DFT results

- rhombohedral PrMg2Ni7Al2(11-20) (R-3m), no spin: DFT-r2SCAN work function 3.84 eV
- FeNi2 (I41/amd), (116) surface: DFT-r2SCAN work function 4.99 eV
- CaMg11Al (C2/m), (041) surface: DFT-r2SCAN work function 3.72 eV
- B19 VPt(111): DFT-r2SCAN work function 4.60 eV
- tetragonal CoSn2 (cobalt distannide) (I4/mcm), (211) facet: DFT-r2SCAN work function 4.38 eV
- monoclinic La2Ir2Ga(010) (C2/c): DFT-r2SCAN work function 3.11 eV
- TmIr (Pm-3m), (221) surface: DFT-r2SCAN work function 3.37 eV
- Mo2AlGe3 (P3212), (0001) surface: DFT-r2SCAN work function 4.25 eV
- rhombohedral Ca3Pd2(11-20) (R-3): DFT-PBEsol work function 2.70 eV
- orthorhombic Ca6PtAg5(100) (Cmmm): DFT-r2SCAN work function 2.77 eV
- orthorhombic Ti5Si4(010) (Pnma): DFT-r2SCAN work function 5.07 eV
- orthorhombic ZrCuGe(112) (Pnma): DFT-r2SCAN work function 4.25 eV
- cubic PtBiSb(100) (P213): r²SCAN+rVV10 work function 4.54 eV
- AgAl8 (I4/mmm), (301) surface: DFT-r2SCAN work function 4.10 eV
- ThWSi2 (Pnma), (001) surface: r²SCAN+rVV10 work function 4.03 eV
- cubic Nb6OsPd(201) (Pm-3): DFT-r2SCAN work function 4.02 eV
- Y5Ge6 (Cmmm), (111) surface: DFT-r2SCAN work function 3.76 eV
- tetragonal CaPt4Ga2(301) (P42/mnm): DFT-r2SCAN work function 4.26 eV
- ZrCu4Ag (F-43m), (100) surface: r²SCAN+rVV10 work function 4.56 eV
- orthorhombic Pd2SnBi(011) (Pmmn): r²SCAN+rVV10 work function 4.49 eV
- monoclinic NiGeSb(100) (P21/c), no spin: r²SCAN+rVV10 work function 4.77 eV
- rhombohedral YNi6Ge4(10-11) (R-3m): DFT-r2SCAN work function 3.49 eV
- hexagonal MgFe6Ge6(0001) (P6/mmm): DFT-r2SCAN work function 5.06 eV
- tetragonal TiTaN(110) (P4/nmm): r²SCAN+rVV10 work function 3.69 eV